| crystal | case | method | remark | result |
|---|---|---|---|---|
| near-interface oxygen vacancy in a-Al2O3/a-InGa3Zn2O8 | a-InGa3Zn2O8 side, 6.5 Å from interface 2, local coordination 1 Ga + 2 In + 1 Zn | TASK | one site in one model; a nearby site is lower; a lower state of another sort isn't counted; not converged with the cell's size; a lower structure may be missing; the same calculation in HSE06 missed its lab check | effective Hubbard correlation energy U of the defect at charge +1 -1.52 eV |
| gallium dangling bond back-bonded to three nitrogen atoms near the interface of SiO2 on polar GaN faces | SiO2/GaN interface 1, gallium-polar (0001) orientation of the GaN, 0.6 Å into the GaN | HSE | one site in one model; this method failed its lab check on Si and SiC | effective Hubbard correlation energy U of the defect at charge 0 0.64 eV |
| N_O defect in amorphous InGaZnO4 with a low mass density of 4.75 g cm⁻³ | at an O site with original bond lengths of 1.83 and 1.85 Å (Ga–O) and 1.90 Å (Zn–O) | DD-PBE0 | a learned potential made the glass; not checked against measurements, and a related check on crystals missed; a single hole may be bound too weakly; one site in one model; includes a lasting rearrangement of the glass | effective correlation energy U 1.32 eV |
| O-site N in amorphous In-Ga mixed oxide ([In]:[Ga] = 3:1) | at an O site with original bond lengths of 1.84 and 1.88 Å (Ga–O) and 2.18 Å (In–O) | DD-PBE0 | a learned potential made the glass; not checked against measurements, and a related check on crystals missed; a single hole may be bound too weakly; one site in one model | effective correlation energy U -0.26 eV |
| extra H atom at an interstitial site near the amorphous HfO2/amorphous Al2O3 interface | distance to interface 2 = 4.6 Å, in a-Al2O3, CN(O) = 1 at q = +1, CN(Al) = 2 at q = -1 | HISS | one site in one model; the same calculation in HSE06 missed its lab check | effective Hubbard correlation energy U of the defect at charge 0 -3.18 eV |
| substitutional N at the O site in a-InGaZnO with In:Ga:Zn = 3:2:1 | first coordination shell of the O site before defect formation: Ga 1.87 Å, Zn 2.04 Å, Zn 2.09 Å, In 2.10 Å | HSE06 (relaxed in HSE06) | a learned potential made the glass; not checked against measurements, and a related check on crystals missed; one site in one model; includes a lasting rearrangement of the glass | effective correlation energy U -0.12 eV |
| near-interface Si_C defect in SiO2/4H-SiC(11-20) | at a depth of 2.0 Å in the 4H-SiC from interface 2, site bound to 4 Si | HSE | one site in one model; includes a wider rearrangement of the stack; not converged with the cell's size; its depth differs with its charge; this method missed its lab check | effective Hubbard correlation energy U of the defect at charge +1 -0.73 eV |
| O interstitial in amorphous In-Ga-Zn-O (In:Ga:Zn = 2:1:1) | peroxide site, bond lengths at q = 0: O(1)–Ga 2.09 Å, O(1)–In 2.29 Å, O(2)–In 2.18 and 2.19 Å | DD-PBE0 | a learned potential made the glass; not checked against measurements, and a related check on crystals missed; a single hole may be bound too weakly; one site in one model | effective correlation energy U -0.58 eV |
| silicon dangling bond with two silicon back bonds and one oxygen back bond near the interface of aluminum-doped HfO2 on SiO2/Si(001) | 0.6 Å inside the Si from interface 1, where its top (001) surface meets SiO2 | TASK | one site in one model; the same calculation in HSE06 failed its lab check | effective Hubbard correlation energy U of the defect at charge 0 1.09 eV |
| interstitial O near the interface of amorphous Al2O3 on amorphous InGaZnO4 | 2.3 Å into the amorphous InGaZnO4 from interface 1, bonded to 2 O at charge +2, bonded to 2 Ga + 1 Zn at charge -2 | TASK | one site in one model; the defect moves or rebonds away from this site; not converged with the cell's size; the same calculation in HSE06 missed its lab check | effective Hubbard correlation energy U of the defect at charge 0 0.93 eV |
| unsaturated Si bond (backing atoms Ge, Ge, Si) in the vicinity of the boundary between HfO2/SiO2 and Si0.75Ge0.25(001) constrained to the Si in-plane lattice parameter | 0.6 Å into the Si0.75Ge0.25 from interface 4, lower (001) face of Si0.75Ge0.25 against SiO2 | HISS | one site in one model; the same calculation in HSE06 failed its lab check on Si and SiC | effective Hubbard correlation energy U of the defect at charge 0 1.05 eV |
| interstitial H near the monoclinic ZrO2(001)/amorphous SiO2 interface | distance to interface 1 = 6.3 Å, in a-SiO2, CN(O) = 1 at q = +1, CN(Si) = 1 at q = -1 | r²SCAN | one site in one model; its depth differs with its charge; the same calculation in HSE06 missed its lab check | effective Hubbard correlation energy U of the defect at charge 0 -1.24 eV |
| N on O's site in amorphous In-Ga oxide (In:Ga = 1:1) | mean over 7 sites with 1 In + 2 Ga around the replaced O | HSE | a learned potential made the glass; not checked against measurements, and a related check on crystals missed; a single hole may be bound too weakly | effective correlation energy U -0.26 eV |
| SiO2 on Si(110) | Si dangling bond (backed by three Si, a centre of the Pb family) near the interface, 1.0 Å into the Si from interface 1 | HISS | one site in one model; the same calculation in HSE06 failed its lab check | effective Hubbard correlation energy U of the defect at charge 0 1.11 eV |
| substitutional N at the O site in a-InGaZnO with In:Ga:Zn = 2:2:1 | four-coordinate oxygen site, bonds of 2.12, 2.19 and 2.25 Å to In and 2.13 Å to Zn before the defect is introduced | DD-PBE0 | a learned potential made the glass; not checked against measurements, and a related check on crystals missed; a single hole may be bound too weakly; one site in one model | effective correlation energy U -0.58 eV |
| near-interface interstitial H atom in the pseudomorphic Al0.5Ga0.5N-on-GaN(0001) stack | 2.4 Å into the Al0.5Ga0.5N from interface 1, the Ga face, (0001), of GaN against Al0.5Ga0.5N, bonded to 1 N at charge +1, bonded to 2 Al + 1 Ga at charge -1 | TASK | one site in one model; its depth differs with its charge; the same calculation in HSE06 missed its lab check | effective Hubbard correlation energy U of the defect at charge 0 -1.99 eV |
| N on O's site in amorphous In-Zn oxide (In:Zn = 5:1) | at an O site originally bonded to Zn at 1.93 Å, In at 2.10 Å, In at 2.14 Å | HSE06 (relaxed in HSE06) | a learned potential made the glass; not checked against measurements, and a related check on crystals missed; one site in one model | effective correlation energy U -0.25 eV |
| near-interface interstitial H atom in the pseudomorphic Al0.25Ga0.75N-on-GaN(0001) stack | in GaN, 2.7 Å from the Ga-face GaN(0001)/Al0.25Ga0.75N interface (no. 1), bonded to 1 N for q = +1 and 3 Ga for q = -1 | r²SCAN | one site in one model; its depth differs with its charge; the same calculation in HSE06 missed its lab check | effective Hubbard correlation energy U of the defect at charge 0 -1.54 eV |
| substitutional N at the O site in a-InGaZnO with In:Ga:Zn = 1:4:1 | at an O site with original bond lengths of 1.82 and 1.83 Å (Ga–O) and 2.02 Å (Zn–O) | r²SCAN | a learned potential made the glass; not checked against measurements, and a related check on crystals missed; a single hole may be bound too weakly; one site in one model; includes a lasting rearrangement of the glass; in a larger cell the conduction band may take its electrons | effective correlation energy U 1.01 eV |
| interstitial O near the interface of amorphous HfO2 on amorphous InGaZnO4 | 1.8 Å into the amorphous HfO2 from interface 1, bonded to 3 Hf at charge +2, bonded to 1 Ga + 2 Hf + 1 In at charge -2 | HSE | one site in one model; the defect moves or rebonds away from this site; this method missed its lab check | effective Hubbard correlation energy U of the defect at charge 0 1.84 eV |
| substitutional N at the O site in a-InGaZnO with In:Ga:Zn = 4:1:1 | at the oxygen site with four indium nearest neighbours at 2.12, 2.15, 2.17 and 2.20 Å prior to defect formation | r²SCAN | a learned potential made the glass; not checked against measurements, and a related check on crystals missed; a single hole may be bound too weakly; one site in one model | effective correlation energy U -0.25 eV |
| interstitial H near the Ge(001)/GeO2 interface | distance to interface 1 = 2.4 Å, in a-GeO2, CN(O) = 1 at q = +1, CN(O) = 1 at q = -1 | TASK | one site in one model; the H stays a proton, with its electrons on the stack's own atoms; its depth differs with its charge; the same calculation in HSE06 missed its lab check | effective Hubbard correlation energy U of the defect at charge 0 0.68 eV |
| molecular O2 interstitial defect in a-Ga2O3 | site bordering a void, geometry at charge 0: spin-triplet O2, both O atoms without metal bonds | DD-PBE0 | a learned potential made the glass; not checked against measurements, and a related check on crystals missed; one site in one model | effective correlation energy U 0.33 eV |
| extra H atom at an interstitial site near the amorphous HfO2/amorphous In2O3 interface | distance to interface 2 = 0.5 Å, in a-HfO2, CN(O) = 1 at q = +1, CN(In) = 2 at q = -1 | TASK | one site in one model; its depth differs with its charge; the same calculation in HSE06 missed its lab check | effective Hubbard correlation energy U of the defect at charge 0 -4.20 eV |